crystal, case, method, remark, result
elementary step MoO2Cl2(ads) + Si(ads) → MoO2Cl(ads) + SiCl(ads) on the Si-terminated (110) surface of Mo3Si, -, rev-vdW-DF2, this method puts whole depositions too far uphill, reaction energy for separately adsorbed reactants and products 0.01 eV
wurtzite AlN with B on 8.33% of the cation sites and Y on 8.33% of the cation sites, "stress-free, one quasi-random Al40B4Y4N48 cell, single domain", r²SCAN+rVV10, -, clamped-ion piezoelectric coefficient e33 -0.47 C/m2; ion-relaxation contribution to e33 2.18 C/m2; clamped-ion elastic modulus C33 454 GPa
layer of atomic bromine adsorbed on the silicon-terminated (10-11) face of hexagonal MoSi2, 1.07 nm² cell, rev-vdW-DF2, "the surface itself rearranges; may be far too high, as forms that rebuild the surface were set aside", work function at a coverage of 11.2 per nm² 5.25 eV; average Bader charge per adsorbate at a coverage of 11.2 nm⁻² -0.53 e
reaction cyclo[C(C(C)2)CHCHC(CH2)CHCH]* → cyclo[C(CC)CHCHC(CH2)CHCH]* + C* on Ru(0001), -, RPBE//rev-vdW-DF2, not checked against measurements, reaction energy for separately adsorbed reactants and products 0.01 eV